crystal  space group  system  method  remark  result
amorphous InGaZnO4 (cooled at 270 K/ps)  -  In atom (with a share of the trapped electrons; neighbours O at 2.08, 2.10 and 2.23 Å; nearest metal Zn at 2.66 Å; 1.57 Å from the defect) at an O vacancy with one H 3.5 Å away (charge -1; as H on metal; the missing O was bonded to 1 In and 3 Zn; the metals nearest to the vacant site are In at 1.6 Å, In at 1.8 Å, Zn at 2.0 Å, Zn at 3.6 Å and In at 3.9 Å)  LAK ΔSCF on r²SCAN geometries  not checked against measurements; a learned potential made the glass; metals trap two of the electrons, and in HSE06 such forms are almost never as stable as charge +1; includes a lasting rearrangement of the glass; without the cell's charged background, about 0.2 eV higher per unit of positive charge  core-level In 3d binding-energy shift (relative to its element's mean in the defect-free film) 0.41 eV
β-Si$_{3}$N$_{4}$(0001) bearing 6.0 NH$_{2}$/nm² and 6.0 NH/nm², then modified with 1.3 added HF/nm²  -  recoil ejection of HF from the surface, HF launched outward along the normal with 1.511 eV, all its atoms at one velocity, no covalent anchoring, F sitting 0.94 Å lower than the highest atom, cell area 1.50 nm², 0 K, one run  r²SCAN molecular dynamics  may be off, as the trajectory didn't conserve energy well  magnetic moment within the HF's atomic spheres (at 14.8 fs) 0.00 μB; magnetic moment within the HF's atomic spheres (at 29.8 fs) 0.00 μB; magnetic moment within the HF's atomic spheres (at 46.3 fs) 0.00 μB; magnetic moment within the HF's atomic spheres (at 65.78 fs) 0.00 μB; magnetic moment within the HF's atomic spheres (at 88.13 fs) 0.00 μB; magnetic moment within the HF's atomic spheres (at 113.03 fs) 0.00 μB
α-cristobalite SiO$_{2}$(101) with 4.9 OCH$_{3}$ per nm² and adsorbed CF$_{2}$  -  coverage 0.61 per nm², reacted: C2H3F2 (with CH3 from the surface, on O)  RPBE-D3//r²SCAN+rVV10  not checked against measurements; other products may be lower  reactive adsorption energy from the gas (negative if exothermic) -3.25 eV
reaction Rh(C2H4)2(acac)* → Rh(CH3C(O)CHC(CH2)O)(C2H4)2* + H* on Rh(111) precovered with 5.7 NH per nm²  -  1.57 nm² cell, acac: acetylacetonate  harmonic transition-state theory on r²SCAN+rVV10//rev-vdW-DF2  the same calculation in rev-vdW-DF2 missed its lab check on clean surfaces' barriers; the barrier may be far too high, as the path may not begin at the reactant's lowest pose; the slab's lower magnetic state isn't used; may be too fast, as any rise to the separated fragments isn't counted  log10 of the forward rate constant in s⁻¹ (200 °C) 5.7; log10 of the forward rate constant in s⁻¹ (300 °C) 6.6; log10 of the forward rate constant in s⁻¹ (400 °C) 7.2
gas-phase ligand exchange TiH(N(CH3)2)2Cl + SiH4 → TiH2(N(CH3)2)2 + SiH3Cl  -  -  PBE0-D3(BJ) on a saddle from the learned potential OrbMol-v2  not checked against measurements; DFT didn't confirm this saddle  transition-state electronic energy relative to the separated reactants (singlet path, step 2 of 2) 96.4 kJ/mol
F at the Σ17 (530)[001] symmetric tilt grain boundary in bcc W  -  one solute atom per 0.88 nm²  DFT (PBEsol)  the same calculation in r2SCAN missed its lab check  segregation energy from a substitutional site in bulk W (negative if bound) (most stable site) -2.83 eV
WOF$_{4}$ + GeH$_{4}$ → WH(O)F$_{3}$ + GeH$_{3}$F (gas-phase ligand exchange)  -  -  transition-state theory with Eckart tunneling on ωB97M-V//ωB97X-D3(BJ)  not checked against measurements  log10 of the reaction probability per collision (100 °C, high-pressure limit) -18.6; log10 of the reaction probability per collision (200 °C, high-pressure limit) -15.5; log10 of the reaction probability per collision (300 °C, high-pressure limit) -13.4; log10 of the reaction probability per collision (400 °C, high-pressure limit) -12.0
Mo$_{3}$Al  Pm$\bar{3}$n  Sn replacing Mo (SnMo)  PBEsol on r²SCAN geometries  not checked against measurements  solution energy (against bulk Sn and bulk Mo) 2.18 eV
bond-breaking step H$_{2}$O* → OH* + H* on oxygen-precovered iridium (211), 9.1 O nm⁻²  -  1.09 nm² of surface per periodic cell  rev-vdW-DF2  not checked against measurements; the layer rearranges into a lower form than its reference; the layer rearranges into a higher form than its reference, and a lower one may exist; the layer has a lower arrangement that the search missed; the search may have missed a lower arrangement of the layer  reaction energy (each species adsorbed separately) 0.75 eV
uncovered (100) face of copper  -  surface Cu atom (bonded to H and 8 Cu; level with the adsorbate-free surface's top heavy atom) beside reacted SiH3(NiPr2) (split into C6H16NSi (on Cu) and H (on Cu)), areal coverage of 0.99 per square nanometer  r²SCAN on r²SCAN+rVV10 geometries  other products may be lower  Bader charge of Cu (ground state) 0.08 e; Bader charge of Cu (with the core hole, counting its charge) 0.55 e
uncovered (111) face of palladium  -  N atom (in C6H18N3Si; bonded to 2 C and Si) of reacted SiH(NMe2)3 (split into C6H18N3Si (on Pd) and H (on Pd)), areal coverage of 0.95 per square nanometer  PBEsol ΔSCF on r²SCAN+rVV10 geometries  its lab check passed, but had no case like this; other products may be lower  core-level N 1s binding energy (from the Fermi level, calibrated to one measured line) 398.36 eV
amorphous In-Ga-Zn oxide (In:Ga:Zn = 2:1:3)  -  O atom (neighbours Ga at 1.88 Å (which has 4 O), In at 2.18 Å (5 O), In at 2.25 Å (4 O), In at 2.34 Å (5 O); 2.6 Å from the defect) at an O vacancy (charge 0; the missing O was bonded to 3 In; nearest metals In at 1.9 Å, In at 2.0 Å, In at 2.6 Å, Ga at 2.7 Å and Ga at 3.2 Å), 1 eV broadening, energy scale calibrated to ZnO's measured peak  r²SCAN with half a core hole  such values missed their lab check; a learned potential made the glass  peak energy of the O K-edge absorption (5th of 5 peaks) 545.4 eV
O vacancy near the monoclinic-ZrO$_{2}$(001)/amorphous-SiO$_{2}$ interface  -  interface 2, 1.8 Å deep in monoclinic ZrO$_{2}$, 3 bonds to Zr  HISS  one site in one model; the same calculation in HSE06 missed its lab check  transition level above valence band of monoclinic ZrO2 (+1/0) 4.81 eV; transition level above valence band of monoclinic ZrO2 (0/-1) 6.02 eV
pristine RuAl(110)  -  ordered monolayer of the thiol C4H10S (R-SH → RS* + ½ H2, R = butyl), 3.99 molecules/nm², 1 per cell  BEEF-vdW on rev-vdW-DF2 geometries  not checked against measurements; r2SCAN+rVV10's magnetism here may be an artefact  reaction energy per molecule (from the uncoated surface and the gas, negative if favourable) -2.03 eV; work function of the uncoated surface 4.91 eV
MoF5 adsorbed on Si-terminated tetragonal MoSi2(112) precovered with 6.5 Cl per nm²  -  1.24 nm² cell  rev-vdW-DF2  the surface itself rearranges; the layer rearranges into a higher form than its reference, and a lower one may exist; may include a further rebuilding of the surface  net Bader charge on the adsorbate -0.70 e; work function change on adsorption 0.18 eV; highest harmonic wavenumber of the adsorbate 686 cm-1
m-zirconium oxide  -  Nb replacing Zr neighboring Y replacing Zr (NbZr–YZr), charge +1, spin 1/2, about C1 symmetry, nucleus: Nb with 7 O at 1.89 to 2.28 Å, part of the defect, 3.69 Å from the atom with the most spin  hybrid DFT (HSE06)  transition-metal guests' couplings missed their lab check  principal ⁹³Nb hyperfine value (smallest in size) -1.13 MHz; principal ⁹³Nb hyperfine value (middle in size) -2.13 MHz; principal ⁹³Nb hyperfine value (largest in size) -2.44 MHz; core-polarization part of the isotropic ⁹³Nb hyperfine coupling 0.08 MHz